First-principles data

[r2SCANh] neodymium niobate (P2/c, monoclinic): static εr = 15.4; vs experiment: NdNbO4 (C2/c): static permittivity = 19.6 (ceramic, at microwave frequency)
[r2SCAN+U] BeCr2O4 (Pnma), temperature: 600: four-phonon contribution to the total scattering rate of heat-carrying phonons at 600 K (BTE, r2SCAN+U) = 3.9 %, MFP above which phonons contribute half of κL at 600 K from the Boltzmann transport equation with r²SCAN+U = 48.3 nm